crystal; space group; case; theory; conduction band minimum below the vacuum level [eV]
H-LaBO3; #11; (10-1) facet, top layer 2 O, then B, from the bulk band edges; HSE06; 0.68
Sc2S3 (scandium sulfide); #148; (10-11) facet, top layer half a layer of Sc, then S and S, from the bulk band edges; r2SCAN; 4.07
In2ZrF6 (indium zirconium fluoride); #12; (001) facet, top layer In, then 2 F, from the bulk band edges; r2SCAN+rVV10; 2.68
GaMo4Se8 (gallium molybdenum selenide); #216; (111) facet, top layer Mo, then 3 Se, from the bulk band edges; r2SCAN; 3.41
BaZn(BO3)F; P-6; (11-22) surface, ending in O over O and BaZnBF, from the bulk band edges; r2SCAN; 1.71
AgInMo2O8 (silver indium molybdenum oxide); #164; (10-12) facet, top layer O (out of MoO4), then MoO3 (out of MoO4) and AgIn, from the bulk band edges; HSE06; 3.70
zinc-blende Ge0.5Si0.5; -; (110) facet, top layer GeSi, then GeSi, from the bulk band edges; HSE06; 4.03
enargite (Cu3AsS4); -; (010) facet, top layer Cu2S2, then CuAsS2, from the bulk band edges; r2SCAN; 4.85
Ba3CaBi2O9 (barium calcium bismuth oxide); #164; (0001) facet, top layer half a layer of Ca, then Ba, from the bulk band edges; HSE06; 2.97
Li7NbO6; R3; (11-23) surface, ending in Li over 2 Li, from the bulk band edges; r2SCAN; 0.78
Cu2ZnO4 (copper zinc oxide); #227; (311) facet, top layer 2 O (out of 3 O), then O, from the bulk band edges; r2SCAN; 6.02
Ag2 Ba1 Ge1 S3 Se1; #1; (11-1) facet, top layer Ag, then SeS, from the bulk band edges; r2SCAN+rVV10; 3.79